DFT results

| formula | space group | case | theory | ionization energy [eV] |
|---|---|---|---|---|
| Mg3ZnO4 | R-3m | (11-20) surface, 6.0 Å film | PBE | 4.83 |